DFT results

[transition-state theory on rev-vdW-DF2//r2SCAN+rVV10] Si0.5Ge0.5(100), with OH on each dimer's Si and H on its Ge, on alternate sides of the row, etch step (*Ge)(*GeH)(*Si)Si(OH) + HF(g) → (*Ge)(*GeH)(*Si)SiF + H2O(g) (HF replacing OH), at the Si that starts bonded to O at 1.66, Si at 2.36, Ge at 2.40 and Ge at 2.47 Å, whose 1.66 Å bond breaks, 1.22 nm² cell (remark: r2SCAN+rVV10 missed its lab check on barriers; one random arrangement of the alloy): log10 of the forward rate per vacant site (s⁻¹) from the gas at a reactant partial pressure of 1 Torr and 250 °C = -1.6, log10 of the forward rate per vacant site (s⁻¹) from the gas at a reactant partial pressure of 1 Torr and 600 °C = 0.0, log10 of the forward rate constant (s⁻¹) at 25 °C, starting from the adsorbed reactant = -4.9, log10 of the forward rate constant (s⁻¹) at 250 °C, starting from the adsorbed reactant = 2.4, log10 of the forward rate constant (s⁻¹) at 600 °C, starting from the adsorbed reactant = 6.3
[HSE06] monoclinic P21/c Hf0.5Zr0.5O2 with 6.25% cation-site Sm doping and 1.56% of O sites vacant for charge compensation, stress-free, Hf15Zr15Sm2O63 SQS supercell, one configuration (remark: not checked against measurements): shortest cell edge in the pseudocubic setting = 5.180 Å, intermediate pseudocubic lattice parameter = 5.201 Å, longest cell edge in the pseudocubic setting = 5.345 Å
[HSE06] InGaZnO4 in P2/m, Ga on Zn's site next to a vacancy of In, with its cations ordered, in its lowest form at each charge (remark: not checked against measurements): algebraically smallest eigenvalue of P_ij, the elastic dipole tensor, in the -2 charge state with E_F at the valence-band edge (positive if the crystal expands) = -3.4 eV, median eigenvalue of P_ij for q = -2 and E_F = E_v (positive = lattice expansion) = -0.5 eV, largest principal value of the elastic dipole tensor in charge state -2 with the Fermi level at the VBM (positive for lattice expansion) = 0.1 eV
[B3LYP-D4/C-PCM with no outer waters] [Co(C2H6O7P2)(H2O)4]+ in aqueous media, octahedral, singlet, ligand bound by 2 phosphoryl O, protonated at alcohol O and phosphoryl O ×2; ligand, in any protonation state: 1-hydroxyethane-1,1-diphosphonate: bond length from Co to the ligand's phosphoryl O = 1.891 Å, distance from Co to the nearest coordinated water oxygen = 1.924 Å, Co–H2O bond length (max) = 1.942 Å
[r2SCAN] bixbyite In2O3 in Ia-3, C on O's site next to interstitial H, charge -1, atom: O with 4 In at 2.09 to 2.36 Å, 2.8 Å from the defect: ground-state Bader charge of O = -1.30 e, Bader charge difference Δq of O (defective minus pristine crystal) = -0.01 e
[LAK on r2SCAN geometries] a-In-Ga-O (cation ratio In:Ga = 1:1), O atom (bonded to 3 In and 1 Ga; 2.74 Å from the defect) at an O vacancy holding one H (charge +1; as H on metal; the missing O was bonded to 3 In and 1 Ga; nearest metals Ga at 1.9 Å, In at 2.2 Å, In at 2.5 Å, In at 2.8 Å and In at 3.2 Å) (remark: such values missed their lab check; a learned potential made the glass): ¹⁷O NMR quadrupolar coupling parameter C_Q = -1.31 MHz
[rev-vdW-DF2] Ru(CH2CHCHCH2)(PhEt) adsorbed on Ru(0001) precovered with 10.1 H per nm², 1.59 nm² cell, PhEt: ethylbenzene (remark: this method missed its lab check on clean surfaces; the search may have missed a lower arrangement of the layer): adsorption energy, with more negative values meaning stronger binding = -2.84 eV, adsorption energy penalty vs. the clean surface (positive = weaker binding) = 0.55 eV
[DD-RSH-CAM] wurtzite CdS, Al_Cd defect (remark: this method missed its lab check): highest stable charge state = 1 e, lowest stable charge state = 0.00 e